formula  space group  experimental value  method  B0 [GPa]
tetragonal scheelite bismuth vanadate  -  BiVO4 (C2/c): bulk modulus 150 GPa  r2SCAN+D4  142
Na4RuSi  P4/nmm  -  DFT-r2SCAN  17
Ca4LuO(BO3)3  Cm  -  DFT-r2SCAN  112
Th2Ta2ON4S2  I4/mmm  -  DFT-r2SCAN  159